Calculated properties

PBE+D3(BJ) gives a sheet of PtSeTe (+1% biaxial strain in its plane) a mean distance to the closest neighbouring atom of 2.618 Å, a thickness t measured between outermost atomic centres of 12.58 Å, a shortest Pt nearest-neighbour distance of 2.599 Å and a first-shell Pt bond distance (max.) of 2.655 Å.
DFT-PBE predicts that ordered Sc₀.₅In₀.₅N in R3̄m has a bulk elastic modulus of 175 GPa.